{"compound": "Ta2CuAl", "space_group": "I4/mmm", "method": "HSE06 hybrid DFT", "density of states N(E) averaged over approximately E_F ± 0.2 eV [states/eV per atom]": 0.345, "mean carrier speed at the Fermi energy [10⁵ m/s]": 6.783}
{"compound": "Ta3Mo5", "space_group": "Amm2", "method": "DFT-LDA", "remark": "doubtful: it includes the strain energy of another functional's geometry", "formation enthalpy [eV per atom]": -0.12}
{"compound": "TiTaAlC", "space_group": "P6_3mc", "method": "HSE06 hybrid DFT", "remark": "doubtful: it includes the strain energy of another functional's geometry", "formation enthalpy [eV per atom]": -0.80}
{"compound": "SrZn5", "space_group": "P6/mmm", "method": "PET-OMAD-S (machine-learned potential)", "formation enthalpy [eV per atom]": -0.16}
{"compound": "Ca2HfSnO6", "space_group": "C2/m", "method": "HLE17", "m_e* [mₑ]": 0.56}
{"compound": "B2 CoGa", "space_group": "Pm-3m", "method": "PBEsol+DMFT", "largest paramagnetic-state d-shell local moment at long times [Bohr magnetons]": 0.216, "maximum short-time (τ = 0) d-shell moment [Bohr magnetons]": 1.370, "quasiparticle mass renormalization": 1.491}
{"compound": "Na3H2At", "space_group": "I4/mmm", "system": "+2% biaxial strain in the (001) plane, other dimensions held", "method": "HSE06 hybrid DFT", "calculated energy gap [eV]": 4.13}
{"compound": "rock-salt InP", "space_group": "Fm-3m", "system": "-0.75% uniaxial strain along [111]", "method": "GFN1-xTB (tight binding)", "strain energy [meV/atom]": 0.251, "σ_uniaxial (tensile > 0) [GPa]": -0.571}
{"compound": "KGaF3", "space_group": "P-1", "method": "DFT (PBEsol)", "remark": "doubtful", "hole effective mass m_h* harmonically averaged over directions [mₑ]": 4.239}
{"compound": "ordered ZnSe0.5Te0.5", "space_group": "P3m1", "system": "at 1 GPa", "method": "r2SCAN meta-GGA", "volume per atom [Å^3/atom]": 25.2}
{"compound": "In2B2AsBi3", "space_group": "C2", "method": "vdW-DF3-opt2", "density of states N(E) averaged over approximately E_F ± 0.2 eV [states/eV per atom]": 0.051}
{"compound": "ordered Cd0.6Zn0.4S0.8Se0.2", "space_group": "R3m", "method": "DFT-LDA", "volume per atom [Å^3/atom]": 22.6}